Calculated properties

According to r²SCAN on HSE06 geometries, a strontium–vacancy defect pair (SrZr–VO) in monoclinic zirconia (charge +1, spin 1/2, on the O site with 3 Zr at a mean 2.09 Å, about C1 symmetry, nucleus: O with 3 Zr at 2.17 to 2.34 Å and 1 O at 2.24 Å, with the most spin) (remark: this charge is never the stable one) has an oxygen-17 quadrupole coupling constant (QCC) of -11.6 MHz and a net unpaired spin inside the atomic Voronoi polyhedron of 0.670 electrons. According to r²SCAN on HSE06 geometries, aluminum-site silver (AgAl) in alpha-alumina (charge -1, spin 1/2, about C1 symmetry, nucleus: O with 3 Al at 1.77 to 1.89 Å and 1 Ag at 2.10 Å, 2.1 Å from the atom with the most spin) has an oxygen-17 quadrupole coupling constant (QCC) of 1.97 MHz and a net unpaired spin inside the atomic Voronoi polyhedron of 0.029 electrons. According to r²SCAN on HSE06 geometries, a sulfur–scandium defect pair (SO–ScHf) in m-hafnium oxide (charge 0, spin 1/2, on the O site with 3 Hf at a mean 2.08 Å, about C1 symmetry, nucleus: O with 4 Hf at 2.15 to 2.26 Å, 2.84 Å from the atom with the most spin) (remark: this charge is never the stable one) has an oxygen-17 quadrupole coupling constant (QCC) of -0.57 MHz and a net unpaired spin inside the atomic Voronoi polyhedron of 0.049 electrons.